| Crystal | Symmetry | Method | Result |
|---|---|---|---|
| ScHfPt4Ga2 | P-6m2, hexagonal | DFT-r2SCAN | imaginary part of the interband dielectric function at 3 eV 16; imaginary part of the interband dielectric function at 5 eV 8.5 |
| LaAu2As2 | I4/mmm, tetragonal | DFT-r2SCAN | imaginary part of the interband dielectric function at 0.5 eV 43; imaginary part of the interband dielectric function at 0.75 eV 31; imaginary part of the interband dielectric function at 1 eV 20; imaginary part of the interband dielectric function at 1.25 eV 13; imaginary part of the interband dielectric function at 1.5 eV 11; imaginary part of the interband dielectric function at 2 eV 17 |
| LaZrNi8B2 | P6/mmm, hexagonal | DFT-r2SCAN | imaginary part of the interband dielectric function at 0.5 eV 85; imaginary part of the interband dielectric function at 0.75 eV 60; imaginary part of the interband dielectric function at 1 eV 59; imaginary part of the interband dielectric function at 1.25 eV 38; imaginary part of the interband dielectric function at 1.5 eV 35; imaginary part of the interband dielectric function at 2 eV 25 |
| La2PdZn4Si3 | P-4m2, tetragonal | DFT-r2SCAN | imaginary part of the interband dielectric function at 0.5 eV 31; imaginary part of the interband dielectric function at 0.75 eV 26; imaginary part of the interband dielectric function at 1 eV 30; imaginary part of the interband dielectric function at 1.25 eV 24; imaginary part of the interband dielectric function at 1.5 eV 25; imaginary part of the interband dielectric function at 2 eV 23 |
| SrCaGa2Sn2 | P63/mmc, hexagonal | DFT-r2SCAN | imaginary part of the interband dielectric function at 3 eV 17; imaginary part of the interband dielectric function at 5 eV 5.9 |
| Ba2Zn3Si4 | C2/m, monoclinic | DFT-r2SCAN | imaginary part of the interband dielectric function at 3 eV 19; imaginary part of the interband dielectric function at 5 eV 7.1 |
| LaNi | Pnma | DFT-r2SCAN | imaginary part of the interband dielectric function at 3 eV 13; imaginary part of the interband dielectric function at 5 eV 5.6 |
| CaNiSiN | P4/nmm, tetragonal | DFT-r2SCAN | imaginary part of the interband dielectric function at 3 eV 6.4; imaginary part of the interband dielectric function at 5 eV 6.2 |